Simulation summary

1. cubic Zr₃TaC (Pm3̄m), lattice fixed to that of Ti₃TaC: HISS (remark: without LO-TO splitting) maximum zone-center phonon frequency (no LO-TO splitting) 724 cm⁻¹
2. rhombohedral ordered GaP₀.₅Sb₀.₅ (R3m), -2.4% isotropic strain within the (0001) plane: DFT (PBEsol) (remark: without LO-TO splitting) maximum zone-center phonon frequency (no LO-TO splitting) 357 cm⁻¹
3. rhombohedral ZnAlAsS (R3m): DFT (r2SCAN) (remark: without LO-TO splitting) maximum zone-center phonon frequency (no LO-TO splitting) 410 cm⁻¹
4. Sc2Se3 (C2/m): DFT (r2SCAN) (remark: without LO-TO splitting) maximum zone-center phonon frequency (no LO-TO splitting) 304 cm⁻¹
5. orthorhombic Zr₄PdAu (Cmmm): SevenNet-l3i5 (machine-learned potential) (remark: without LO-TO splitting) maximum zone-center phonon frequency (no LO-TO splitting) 182 cm⁻¹
6. cubic Hf₂MoPt (Fm3̄m): DFT (r2SCAN) (remark: without LO-TO splitting) maximum zone-center phonon frequency (no LO-TO splitting) 200 cm⁻¹
7. antiperovskite Sc₃InN, [111] axis strained uniaxially by -1%: DFT (LDA) (remark: without LO-TO splitting) maximum zone-center phonon frequency (no LO-TO splitting) 518 cm⁻¹
8. V3Mo3Au2 (R32): DFT (PBEsol) (remark: without LO-TO splitting) maximum zone-center phonon frequency (no LO-TO splitting) 261 cm⁻¹
9. tetragonal Bi₂O₂Se (I4/mmm), at 5 GPa: DFT (r2SCAN) (remark: without LO-TO splitting) maximum zone-center phonon frequency (no LO-TO splitting) 461 cm⁻¹
10. BaSi6N8O (Imm2), -3.6% biaxial strain in the (001) plane, other dimensions held: DFT (r2SCAN) (remark: without LO-TO splitting) maximum zone-center phonon frequency (no LO-TO splitting) 1247 cm⁻¹
11. Ca6Se3O2 (C2/m), +0.5% biaxial strain in the (001) plane: DFT (PBEsol) (remark: without LO-TO splitting) maximum zone-center phonon frequency (no LO-TO splitting) 299 cm⁻¹
12. chalcopyrite Ga₀.₅Al₀.₅As: DFT (PBEsol) (remark: without LO-TO splitting) maximum zone-center phonon frequency (no LO-TO splitting) 358 cm⁻¹
13. half-Heusler TiPtGe, [001] axis strained uniaxially by -1%: hybrid DFT (HSE06) (remark: without LO-TO splitting) maximum zone-center phonon frequency (no LO-TO splitting) 257 cm⁻¹
14. Sr2Al2O5 (C2/m): DFT (PBEsol) (remark: without LO-TO splitting) maximum zone-center phonon frequency (no LO-TO splitting) 733 cm⁻¹
15. cooperite (PtS), -4.5% isotropic strain within the (100) plane: PET-MAD-S 1.6 (machine-learned potential) (remark: without LO-TO splitting) maximum zone-center phonon frequency (no LO-TO splitting) 538 cm⁻¹
16. ScZrW4 (F-43m), -2.25% biaxial strain in the (111) plane, other dimensions held: PET-OMAD-S (machine-learned potential) (remark: without LO-TO splitting) maximum zone-center phonon frequency (no LO-TO splitting) 290 cm⁻¹